Calculated properties

formula  symmetry  case  method  film's refractive index n at 193 nm  film's extinction coefficient k at 193 nm
GeClF  P213  gap: HSE06, wavelength: 193, period: 100, width: 30, height: 100  r²SCAN with the gap of HSE06, with independent particles  2.14  1.17
Cd2Te3I2Br2  P-3m1  gap: own, wavelength: 193, period: 100, width: 30, height: 150  r²SCAN+D4, with independent particles  1.83  1.37
Nd4Cd15S21  P31m  gap: own, wavelength: 193, period: 100, width: 30, height: 150  r²SCAN with the gap of VASP's r²SCAN, with independent particles  2.30  1.41
ScWMoB6  R3m  gap: HSE06, wavelength: 193, period: 100, width: 30, height: 150  r²SCAN, with independent particles  2.11  1.89
La2Pd11Ga3Th4O10  Cmcm  gap: HSE06, wavelength: 193, period: 100, width: 30, height: 150  r²SCAN, with independent particles  2.17  1.11
Ca5MgZn8O2N8  P63mc  gap: own, wavelength: 193, period: 100, width: 30, height: 150  r²SCAN, with independent particles  2.07  1.21
NdDyNi3P3O  P4/nmm  gap: HSE06, wavelength: 193, period: 100, width: 30, height: 150  r²SCAN, with independent particles  2.33  1.40
orthorhombic ZnSnN2  Pna21  gap: G0W0, wavelength: 193, period: 100, width: 30, height: 150  r²SCAN+rVV10 with the gap of G0W0@r²SCAN, with independent particles  2.39  1.03